DFT results

MACE-MPA-0+D3(BJ) (machine-learned potential) predicts that wolframite-type GaTaO$_4$ has a formation energy of -2.65 eV atom⁻¹.
optB88-vdW predicts that GaBPAs (R3m) has a formation energy of -0.14 eV atom⁻¹.
BEEF-vdW gives trigonal In$_4$B$_2$As$_5$Sb (#156) a formation energy of 0.23 eV atom⁻¹.
DFT (PBEsol) gives tetragonal NpOs$_2$Si$_2$ (#139) a formation energy of -0.35 eV atom⁻¹.
hybrid DFT (HSE06) gives tetragonal BaCuPS$_4$ (#82) a formation energy of -0.94 eV atom⁻¹.
WC gives WNi3 (P4/mmm) (remark: doubtful: it includes the strain energy of another functional's geometry) a formation energy of 0.03 eV atom⁻¹.
DFT (r2SCAN) predicts that tetragonal NaBeBi (#129) has a formation energy of -0.09 eV atom⁻¹.
DFT-LDA predicts that tetragonal Ir$_5$GaAl$_4$ (#123) (remark: doubtful: it includes the strain energy of another functional's geometry) has a formation energy of -0.85 eV atom⁻¹.